Calculated properties

We ran rev-vdW-DF2 on a layer of O adatoms on Pt(111) (14.8 O atoms/nm²) (remark: this method missed its lab check on pure metals; metastable, as a structure with a displaced host atom lies over 1 eV lower) and found that its mean adsorption energy per adsorbed O atom with respect to gaseous H$_2$O minus H$_2$, negative = exothermic is 2.06 eV.